Computed values

Within MACE-MPA-0 (machine-learned potential), NbMnAl [P63/mmc] is found to have a G_VRH of 44.69 GPa, a Hill Young's modulus E_H of 120.4 GPa, a C11 of 194.1 GPa, a C12 of 98.67 GPa, a C13 of 89.63 GPa and a C33 of 241.3 GPa.
Within PET-MAD-S 1.6+D3(BJ) (machine-learned potential), Fr2TiH6 (francium titanium hydride) [P-3m1, no. 164] is found to have a G_VRH of 8.99 GPa, a Hill Young's modulus E_H of 23.00 GPa, a C11 of 34.29 GPa, a C12 of 13.30 GPa, a C13 of 13.61 GPa and a C33 of 17.14 GPa.